IrPdNi2Si2 in P4mm, neutral Pd-on-Ni antisite, 24-atom cell, from the pure elements by DFT-HSE06 (remark: doubtful: it includes the strain energy of another functional's geometry) → formation energy 0.26 eV
triclinic Pb6S2Se3Te in P-1, No. 2, neutral Pb vacancy (next to 2 S, 3 Se and 1 Te), 36-atom cell, from the pure elements by DFT-r2SCAN → formation energy 2.35 eV
tetragonal Ni8Ge in I4/mmm, No. 139, neutral Ni vacancy (next to 1 Ge and 11 Ni), 27-atom cell, Ge-rich by r2SCAN+rVV10 (remark: doubtful: it includes the strain energy of another functional's geometry) → formation energy 1.67 eV
hexagonal MgCdZnO3 in P6_3mc, No. 186, neutral O vacancy (next to 1 Mg and 3 Zn), 48-atom cell, from the pure elements by DFT-r2SCAN → formation energy 4.86 eV
orthorhombic BaPbSn2O6 in Pmm2, No. 25, neutral O vacancy (site 4 of 4), 40-atom cell, from the pure elements by DFT-r2SCAN → formation energy 4.53 eV
tetragonal SrAuP in I-4m2, No. 119, neutral P-on-Au antisite defect, 30-atom cell, from the pure elements by vdW-DF2 (remark: doubtful: it includes the strain energy of another functional's geometry) → formation energy 0.60 eV
1T-PtSe2 in P-3m1, neutral N interstitial, 27-atom cell, Se-rich by r2SCAN+D3(BJ)-ATM → formation energy 3.11 eV
monoclinic YSc4AlN6 in Pm, No. 6, neutral N vacancy (next to 1 Al and 5 Sc), 24-atom cell, from the pure elements by DFT-HSE06 (remark: doubtful: it includes the strain energy of another functional's geometry) → formation energy 3.74 eV
tetragonal LaSnBi2 in P4/mmm, No. 123, neutral native Bi interstitial, 32-atom cell, from the pure elements by optPBE-vdW (remark: doubtful: it includes the strain energy of another functional's geometry) → formation energy 2.15 eV
monoclinic MgZrTa2O8 in P2, No. 3, neutral Mg-on-Ta antisite defect (site 2 of 2), 24-atom cell, from the pure elements by DFT (LDA) (remark: doubtful: it includes the strain energy of another functional's geometry) → formation energy 9.25 eV
rhombohedral Pb2CdSnSe4 in R-3m, No. 166, neutral Pb-on-Sn antisite defect, 32-atom cell, from the pure elements by DFT-HSE06 → formation energy -0.41 eV
nickeline (NiAs) in P6_3/mmc, No. 194, neutral As vacancy, 32-atom cell, Ni-rich by PET-OMat-S (machine-learned potential) → formation energy 0.89 eV